Calculated properties

Calculations on the initial uptake of RuO4 after the inhibitor trimethoxy(propyl)silane (100 Pa; a layer with a one-molecule gap in each cell wherever it stays) on clean TiN(100) versus NH2/NH-terminated amorphous Si3N4 (4.3 and 4.3 nm⁻², respectively) (under 10 Pa of precursor) with transition-state theory on rev-vdW-DF2//r2SCAN+rVV10 (no better than guessing on published processes) (remark: this method missed its lab check on sticking probabilities; first steps on ideal surfaces, not a film's selectivity; one patch of a glass that a learned potential made; the limits are for a further step that takes 1 s or no time; the slab has a lower form; this approach missed its lab check on selectivity) yield a lower bound on log10 of the TiN(100):Si3N4 uptake-rate ratio at 350 °C of 7.8 and a log10 of the TiN(100)/Si3N4 uptake rate ratio, upper limit, at 350 °C of 10.1.